derived from AMSET without the carriers' screening of phonons (r2SCAN's bands fitted to HSE06's, with spin-orbit coupling), and from the phonons' Boltzmann equation (r2SCAN) gives Ba4PdO6 (R-3c) a peak figure of merit with holes at 900 K for the lattice scaled from 300 K of 0.104.

r2SCAN gives a (1 0 2)-oriented Ca4Ni3In16 surface (P4/mmm) (no spin) a surface energy of 0.73 J/m2.